Simulation summary

An O atom (neighbours Ga at 1.88 Å (which has 4 O), Zn at 1.99 Å (4 O), Zn at 2.11 Å (4 O), In at 2.26 Å (5 O); 1.75 Å from the defect) at an O vacancy (charge +2; the missing O was bonded to 1 In and 2 Zn; nearest metals In at 2.2 Å, Zn at 2.4 Å, Zn at 2.5 Å, Ga at 2.7 Å and Ga at 2.8 Å) in amorphous-phase InGaZnO4 was studied in LAK on r²SCAN geometries (remark: such values missed their lab check; a learned potential made the glass), where its NQCC C_Q for ¹⁷O equals -2.47 MHz and its quadrupolar asymmetry parameter η_Q equals 0.36.

The reaction O-Hf(NEtMe)3* + H2Se → O-Hf(NEtMe)2(SeH)* + HNEtMe (co-reactant's ligand exchange; following O-H* + Hf(NEtMe)4 → O-Hf(NEtMe)3* + HNEtMe; the grafted Hf is bonded to one O and one OH of the surface) on α-cristobalite SiO2(101) terminated by 4.9 non-geminal single silanol groups per nm² (in-plane supercell area 1.63 nm²) was studied in RPBE//r²SCAN+rVV10 (remark: r2SCAN+rVV10 missed its lab check on barriers; a lower path may exist; includes a rearrangement after desorption), where its overall activation energy, largest rise from any state to a later one, with desorption included equals 0.66 eV.

Within rev-vdW-DF2, Si-terminated CoSi2(111) slab with adsorbed cyclo[C(CH2CH3)(SiCl2)CHCHCHCH] (remark: this method missed its lab check) is found to have a formation energy (gas-phase reference states: CH4, SiH4, HCl, H2) of 4.06 eV.

A C substitutional next to a C interstitial in diamond cubic Si (space group Fd-3m) (charge 0, spin 1, about D2d symmetry, nucleus: Si with 4 Si at 2.34 to 2.36 Å, 3.95 Å from the atom with the most spin, mean of 4 alike) was studied in HSE06 hybrid DFT (remark: the isotropic part lacks core polarization), where its ²⁹Si A-tensor principal component of least magnitude equals 1.04 MHz, its ²⁹Si A-tensor principal component of second-largest magnitude equals 1.45 MHz and its ²⁹Si HF tensor principal value A_ii (largest in magnitude) equals 1.61 MHz.

Within rev-vdW-DF2, the band of the Si-H stretch of SiH bonded to two C and Si (one mode per cell) at the reacting site before the step C2H2(g) → C2H2* (at the two atoms of one dimer (bare Si and bare Si)) on otherwise H-covered 3C-SiC(001)-2×1 (1.5 nm² per periodic cell) is found to have a ν̃_harm of 2141 1/cm.

Within r²SCAN ΔSCF on HSE06 geometries, a Si atom (bonded to 4 C at 1.79 to 1.92 Å; 1.8 Å from the defect's centre; 1.4 Å into the 4H-SiC from the interface at the C face (000-1) of 4H-SiC) at a C dangling bond (backed by three Si) (charge -1; 0.8 Å into the 4H-SiC from the interface at the C face (000-1) of 4H-SiC) in a stack of SiO2 on the polar faces of 4H-SiC (remark: atoms' shifts narrowly missed their lab check; one small model of the interface; the frozen core made Si's shifts 12% too large in test molecules) is found to have a Si 2p XPS chemical shift from the mean binding energy in the defect-free 4H-SiC interior of -1.01 eV.

Within r²SCAN+rVV10, H2 adsorbed on hydroxylated monoclinic ZrO2(-111), with 4.5 bridging OH per nm², carrying the product of O-H* + Ru(EtCp)2 → O-Ru(EtCp)* + EtCpH (in-plane cell area 1.33 nm²) (remark: not checked against measurements; the precursor's own reaction is doubtful) is found to have an E_ads of the molecule (negative = bound) of -0.19 eV.

an O dangling bond (backed by one Si) near the interface of SiO2 on Si(001) (3.8 Å into the amorphous SiO2 from interface 1, total charge 0, reaction: O-H + H′2 → O-H′ + HH′) was studied in r²SCAN + harmonic transition-state theory (remark: one path at one site in one model; the reactants have a lower arrangement; only H's modes are counted; no tunnelling; the same calculation in HSE06 missed its lab check), where its hydrogen/deuterium rate ratio of the forward reaction at 125 °C equals 3.1 and its hydrogen/deuterium rate ratio of the forward reaction at 400 °C equals 2.5.

an In vacancy with added H near the interface of amorphous Al2O3 on amorphous In3GaZn2O8 (2.3 Å into the amorphous In3GaZn2O8 from interface 1) was studied in r2SCAN meta-GGA (remark: one site in one model; includes a wider rearrangement of the stack; the passivant doesn't stay bonded at the defect; not checked against measurements), where its energy to release H to an interstitial site 5.3 Å into amorphous In3GaZn2O8, Fermi level at the VBM of amorphous In3GaZn2O8 equals -0.28 eV.

CH3CH2OH* → CH3CHOH* + H* on Mo(110) precovered with 10.7 F/nm² (slab cell with a surface area of 1.12 nm²) was studied in harmonic transition-state theory on optB88-vdW//rev-vdW-DF2 (remark: the same calculation in rev-vdW-DF2 missed its lab check on clean surfaces' barriers; the layer has a lower arrangement that the search missed; the barrier may be too high, as the path starts above the reactants' lowest state; the layer rearranges into a higher form than its reference, and a lower one may exist), where its 200 °C forward rate constant, log10(k/s⁻¹) equals -0.1, its 300 °C forward rate constant, log10(k/s⁻¹) equals 2.2 and its 400 °C forward rate constant, log10(k/s⁻¹) equals 3.8.

Within r²SCAN+rVV10, one NH3 molecule in borophosphosilicate glass (Si28B6P4O75, B:P:Si = 3:2:14) (most stable site in a single supercell, center 2.18 Å from the nearest unperturbed host atom, shortest guest–host distance d(N–B) = 1.67 Å) (remark: not checked against measurements; the glass is a bond-switching model) is found to have an insertion energy (from the gas phase, negative when bound) of -0.99 eV and a vibrational zero-point contribution to the solution energy E_sol of 0.17 eV.

Within rev-vdW-DF2//r²SCAN+rVV10, the reaction I(g) → I(surface) on clean NiAl(110) surface after uptake of 13.0 I atoms/nm² (0.92 nm² slab cell) (remark: r2SCAN+rVV10 missed its lab check; a rebuilt layer, which a real surface needn't reach) is found to have a mean ΔE_rxn from zero up to this coverage of -1.90 eV.

Within r²SCAN-D4//ωB97X-D3(BJ), the gas-phase dissociative ionization e⁻ + Zn(SiMe3) → Zn⁺ + SiMe3 + 2 e⁻ (remark: not checked against measurements) is found to have a minimum energy thermochemically required for the reaction at 0 K of 10.08 eV.

V⁺ production in the gas phase through e⁻ + VS → V⁺ + S + 2e⁻ was studied in CCSD(T)//ωB97X-D3(BJ) (remark: not checked against measurements; a large triples correction), where its minimum energy thermochemically required for the reaction at 0 K equals 11.20 eV.

N substituting for one Zr atom at a depth of 1.1 Å in Si-terminated ZrSi2(021) (axes c < a < b, N relaxes off the site) was studied in BEEF-vdW on rescaled rev-vdW-DF2 geometries (remark: the same calculation in rev-vdW-DF2 missed its lab check on pure metals; metastable, as a structure with a displaced host atom lies lower), where its substitutional incorporation energy (N source: gaseous NH3 minus 3/2 H2, Zr sink: crystalline Zr) equals 3.36 eV and its segregation energy relative to the equivalent site 4.6 Å below the surface (negative if this site is favored) equals -1.26 eV.

SiH3N(C(CH3)(NCH3))(CH3) adsorbed on Sc/Si-terminated ScSi(010) (axes c < a < b) was studied in detailed balance with unit sticking on rev-vdW-DF2 (remark: this method missed its lab check on binding energies), where its log10 k_des (s⁻¹) at 200 °C equals -4.9, its log10 k_des (s⁻¹) at 300 °C equals -0.5 and its log10 k_des (s⁻¹) at 400 °C equals 2.5.